DFT results

magnesium protactinium fluoride (MgPaF6) [I4/m, no. 87] by r²SCAN -> enthalpy of formation -3.99 eV/atom
intermetallic Cu6AlSn [Pmm2, no. 25] by r²SCAN -> enthalpy of formation -0.07 eV/atom
scandium zirconium arsenide (Sc2ZrAs2) [P4/mbm, no. 127] by r²SCAN -> enthalpy of formation -1.22 eV/atom
magnesium nickel antimonide (Mg2Ni3Sb) [R-3m, no. 166] by r²SCAN -> enthalpy of formation -0.23 eV/atom
C8H12Br4CuN6 [P21/c, no. 14] by r2SCAN+rVV10 -> enthalpy of formation -0.21 eV/atom
La3Mn2N5 [Immm] by r²SCAN -> enthalpy of formation -1.19 eV/atom
Sr3AtO7 [Cm, no. 8] by r²SCAN -> enthalpy of formation -1.81 eV/atom
rubidium samarium scandium telluride (Rb3SmSc2Te6) [C2/m, no. 12] by r2SCAN+rVV10 -> enthalpy of formation -1.53 eV/atom
intermetallic CoPd12Cu3 [P4/mmm, no. 123] by r²SCAN -> enthalpy of formation -0.04 eV/atom
barium rhodium plutonium oxide (BaRhPuO6) [P-31c, no. 163] by r2SCAN+U -> enthalpy of formation -2.22 eV/atom
intermetallic Y2CoNi3Ga4 [P-4m2, no. 115] by r²SCAN -> enthalpy of formation -0.55 eV/atom
potassium sodium plutonium iodide (KNa2PuI6) [R3, no. 146] by r2SCAN+U -> enthalpy of formation -1.52 eV/atom
C13H13F3N2O2 [P-1, no. 2] by r2SCAN+rVV10 -> enthalpy of formation -0.38 eV/atom
Ra2La2MnW2O12 [R-3m] by r2SCAN+U -> enthalpy of formation -2.94 eV/atom
intermetallic Sr3Pt2Sn4 [C2/m, no. 12] by r²SCAN -> enthalpy of formation -0.82 eV/atom
indium gallium sulfide (InGaS2) [I4/mcm, no. 140] by r²SCAN -> enthalpy of formation -0.65 eV/atom